compound & case & functional & remark & log10 of the high-pressure-limit rate constant (cm³ molecule⁻¹ s⁻¹) at 100 °C & log10 of the high-pressure-limit rate constant (cm³ molecule⁻¹ s⁻¹) at 200 °C & log10 of the high-pressure-limit rate constant (cm³ molecule⁻¹ s⁻¹) at 300 °C & log10 of the high-pressure-limit rate constant (cm³ molecule⁻¹ s⁻¹) at 400 °C \\
\hline
gas-phase oxidative addition of CH$_4$ to the iridium complex Ir(hfac)(CO)$_2$, yielding IrH(hfac)(CH$_3$)(CO)$_2$ & hfac: hexafluoroacetylacetonate & transition-state theory with Eckart tunneling on r2SCAN-D4//ωB97X-D3(BJ) & the same calculation in ωB97M-V missed its lab check on rates; may be far slower at low pressure & -32.4 & -28.1 & -25.3 & -23.3 \\